Simulation summary

Ca2Rh3IrAs4 in P-4m2 / r2SCAN / free-carrier plasma frequency: 3.72 eV / Fermi-surface rms average of vF: 4.73 ×10⁵ m/s / bulk resistivity × electron mean free path: 17.9 ×10⁻¹⁶ Ω m² / lowest Drude plasma frequency: 1.38 eV / largest principal plasma frequency: 4.45 eV / ρλ product along the best axis: 12.5 ×10⁻¹⁶ Ω m²
K2TlAsCl6 in R3 / r2SCAN+rVV10 / hole effective mass in the ab plane: 0.36 mₑ / effective mass of holes in the c direction: 0.43 mₑ
Be₂Ge₂AsP₃ in C2, monoclinic / r2SCAN / VB1–VB2 splitting: 0.02 eV
CH₄MoN₂O₄ in P2/c, monoclinic / r2SCAN+rVV10 / number of electrons in occupied 4d states per Mo atom: 3.4 / occupied Mo 4d band centre relative to the VBM: -4.03 eV / number of electrons in occupied 2p states per C atom: 1.6 / occupied C 2p band centre relative to the VBM: -6.15 eV / number of electrons in occupied 2p states per O atom: 4.7 / occupied O 2p band centre relative to the VBM: -2.59 eV